DFT results

1. Pb2HfTiO6 (space group I4mm), Cu substituting for Pb, 1 in 8: DFT-PBE total spin magnetic moment of the cell 1 μ_B, largest single-site spin moment (m_max) 0.548 μ_B
2. BaSr2Ti3O9 (space group No. 164), vanadium on the Ti site (site 1 of 2), 1 in every 9 substituted: DFT-r2SCAN total spin magnetic moment of the cell 1 μ_B, largest single-site spin moment (m_max) 0.665 μ_B
3. InGaO3 (space group No. 194), P(O) (3-fold site), 1 in every 18 substituted: DFT-PBEsol total spin magnetic moment of the cell 0.938 μ_B, largest single-site spin moment (m_max) 0.251 μ_B
4. HfZrO4 (space group No. 115), neutral V(Hf), supercell size: 24 atoms: DFT (LDA) total spin magnetic moment of the cell 4 μ_B, largest single-site spin moment (m_max) 0.663 μ_B
5. CdMgS2 (space group No. 156), Ga(Cd), 1 in every 9 substituted: DFT-PBE (remark: doubtful) total spin magnetic moment of the cell 0.256 μ_B, largest single-site spin moment (m_max) 0.046 μ_B
6. Cd2ZnS2Se (space group No. 156), In(Zn), 1 in every 4 substituted: DFT-PBEsol (remark: doubtful) total spin magnetic moment of the cell 0.108 μ_B, largest single-site spin moment (m_max) 0.036 μ_B
7. YTaO4 (space group No. 119), neutral V(O) (next to 2 Ta), supercell size: 30 atoms: DFT-PBEsol (remark: doubtful) total spin magnetic moment of the cell 0.222 μ_B, largest single-site spin moment (m_max) 0.027 μ_B
8. RuGe (space group No. 221), neutral Ru(Ge), supercell size: 32 atoms: DFT-PBEsol (remark: doubtful) total spin magnetic moment of the cell 0.296 μ_B, largest single-site spin moment (m_max) 0.275 μ_B
9. Cs2LiIrC6N6 (space group No. 225), neutral N(C), supercell size: 32 atoms: DFT-PBEsol total spin magnetic moment of the cell 1 μ_B, largest single-site spin moment (m_max) 0.169 μ_B
10. ScSi2NbO8 (space group I-4m2), neutral Nb-on-Si antisite (site 2 of 2), 36-atom cell: DFT-r2SCAN total spin magnetic moment of the cell 1 μ_B, largest single-site spin moment (m_max) 0.271 μ_B
11. Zr2SiGeO8 (space group No. 5), neutral V(Zr) (site 2 of 2), supercell size: 24 atoms: SCAN total spin magnetic moment of the cell 4 μ_B, largest single-site spin moment (m_max) 0.651 μ_B
12. BN (space group No. 42), C(N), biaxial ε_∥ = +0.75% on (010), doping level 1/12: DFT (LDA) total spin magnetic moment of the cell 0.939 μ_B, largest single-site spin moment (m_max) 0.159 μ_B
13. B2S2Te (space group No. 109), Sn(B), 1 in every 12 substituted: DFT-PBE (remark: doubtful: the moment doesn't fit the electron count, so bands are partly filled on this k-mesh) total spin magnetic moment of the cell 0.868 μ_B, largest single-site spin moment (m_max) 0.149 μ_B
14. AlH3 (space group Pnnm), neutral Al vacancy (site 1 of 2), 48-atom cell: DFT-PBE total spin magnetic moment of the cell 1 μ_B, largest single-site spin moment (m_max) 0.113 μ_B
15. In3GaAs4 (space group No. 160), Hg(In) (site 3 of 3), 1 in every 12 substituted: DFT-PBE (remark: doubtful) total spin magnetic moment of the cell 0.298 μ_B, largest single-site spin moment (m_max) 0.023 μ_B
16. manganite (HMnO2), F(O) (3-fold site), 1 in every 16 substituted: DFT (LDA) (remark: doubtful) total spin magnetic moment of the cell 0.110 μ_B, largest single-site spin moment (m_max) 4.190 μ_B
17. RbScO2 (space group No. 194), Ca(Sc), doped with 12.5% calcium and biaxially strained by -4.5% in the (0001) plane: DFT (LDA) (remark: doubtful) total spin magnetic moment of the cell 0.000 μ_B, largest single-site spin moment (m_max) 0.000 μ_B
18. Al8P3As5 (space group No. 8), neutral V(Al) (site 5 of 8), supercell size: 32 atoms: DFT-PBE (remark: doubtful: the moment doesn't fit the electron count, so bands are partly filled on this k-mesh) total spin magnetic moment of the cell 1.113 μ_B, largest single-site spin moment (m_max) 0.119 μ_B
19. Ga2Al6SiN7 (space group No. 6), distant pair: DFT-PBEsol (remark: doubtful: the moment doesn't fit the electron count, so bands are partly filled on this k-mesh) total spin magnetic moment of the cell 0.737 μ_B, largest single-site spin moment (m_max) 0.074 μ_B
20. InGaSe2 (space group P-6m2), Ge substituting for Ga, 12.5% Ge: PBE+D3(BJ) (remark: doubtful: the moment doesn't fit the electron count, so bands are partly filled on this k-mesh) total spin magnetic moment of the cell 0.666 μ_B, largest single-site spin moment (m_max) 0.082 μ_B
21. Al5P2As3 (space group No. 160), Pb(Al) (site 2 of 5), 1 in every 20 substituted: DFT-PBEsol (remark: doubtful: the moment doesn't fit the electron count, so bands are partly filled on this k-mesh) total spin magnetic moment of the cell 0.555 μ_B, largest single-site spin moment (m_max) 0.063 μ_B
22. Cd2HgS2Se (space group No. 156), Bi(Se), 1 in every 4 substituted: DFT-PBE (remark: doubtful: the moment doesn't fit the electron count, so bands are partly filled on this k-mesh) total spin magnetic moment of the cell 0.667 μ_B, largest single-site spin moment (m_max) 0.197 μ_B
23. Mg3NF3 (space group No. 221), neutral V(N), supercell size: 28 atoms: DFT-PBEsol (remark: doubtful) total spin magnetic moment of the cell 0.500 μ_B, largest single-site spin moment (m_max) 0.010 μ_B
24. ZrSiC2 (space group P63mc), Ta substituting for Zr, 1 in 8: DFT-PBEsol (remark: doubtful) total spin magnetic moment of the cell 0.108 μ_B, largest single-site spin moment (m_max) 0.007 μ_B
25. LiTaO3 (space group Cmcm), F substituting for O (next to 2 Li and 1 Ta), 8.33% F: DFT-HSE06 (remark: doubtful) total spin magnetic moment of the cell 0.000 μ_B, largest single-site spin moment (m_max) 0.000 μ_B
26. ZnGeN2 (space group No. 160), neutral V(Zn), -0.8% biaxial epitaxial strain on (0001) (ordered-phase indexing), 28-atom simulation cell: DFT-PBE (remark: doubtful) total spin magnetic moment of the cell 0.221 μ_B, largest single-site spin moment (m_max) 0.044 μ_B
27. Mg5ZnO6 (space group C2/m), neutral Mg vacancy (site 3 of 3), 24-atom cell: DFT-PBEsol total spin magnetic moment of the cell 2 μ_B, largest single-site spin moment (m_max) 0.220 μ_B
28. MgB2TiO6 (space group No. 148), Cu(Mg), doped with 25% copper: TPSS total spin magnetic moment of the cell 1 μ_B, largest single-site spin moment (m_max) 0.672 μ_B
29. GaAl3P3As (space group No. 25), neutral V(Ga), supercell size: 32 atoms: MS2 (remark: doubtful: the moment doesn't fit the electron count, so bands are partly filled on this k-mesh) total spin magnetic moment of the cell 1.881 μ_B, largest single-site spin moment (m_max) 0.222 μ_B
30. KLaTi2O6 (space group No. 123), neutral V(K), supercell size: 40 atoms: DFT (LDA) (remark: doubtful) total spin magnetic moment of the cell 0.175 μ_B, largest single-site spin moment (m_max) 0.010 μ_B
31. WMo3O12 (space group No. 6), N(O) (site 10 of 12), doped with 4.17% nitrogen: rVV10 total spin magnetic moment of the cell 1 μ_B, largest single-site spin moment (m_max) 0.520 μ_B
32. Ge3Si3N8 (space group No. 6), Al(Ge) (site 3 of 3), doped with 16.7% aluminum: AM05 (remark: doubtful: the moment doesn't fit the electron count, so bands are partly filled on this k-mesh) total spin magnetic moment of the cell 0.750 μ_B, largest single-site spin moment (m_max) 0.160 μ_B